Formula & Space group & System & Functional & Remark & Result \\
\hline
InSc2N3 (010) surface & Immm & slab thickness = 4.5 Å & PBEsol & - & ⟨d_NN⟩ 2.186 Å; slab thickness between the outermost nuclei 2.473 Å; closest atom–atom distance 2.142 Å \\
Li2GeTeO6 & R3 & neutral tellurium monovacancy (VTe), 40 atoms/cell & PBE0@PBE & - & calculated HOMO-LUMO energy gap ΔE_HL 2.677 eV; M_tot per cell 6 Bohr magnetons; largest local magnetic moment (spin contribution) 0.454 Bohr magnetons \\
ZnBeO2 (110) surface & I-42d & slab thickness = 9.1 Å & HSE06@PBE & - & calculated E_gap 4.41 eV \\
Mg2SnSiO6 & R3 & - & RPBE & doubtful: it includes the strain energy of another functional's geometry & formation energy per atom -2.13 eV/atom \\
BiTeCl & P63mc & sheet, 3 layers & HSE06@PBE & doubtful: the step to a band edge, which was taken from another method's bands, may not hold here & electron affinity χ 6.21 eV \\
AgHF2 (11-20) surface & R-3m & slab thickness = 9.3 Å & PBEsol & - & slab thickness between the outermost nuclei 7.308 Å; closest atom–atom distance 1.141 Å \\
TiZr2Si3O12 & P2 & - & PBE & - & average distance from Ti to its 4 nearest neighbors 1.819 Å; average distance from Zr to its 4 nearest neighbors 1.980 Å \\
ordered Mg0.5Cd0.5Te (11-20) surface & P3m1 & slab thickness = 4.6 Å & HSE06@PBE & - & calculated smallest valence-to-conduction band gap at the same k-point 3.249 eV \\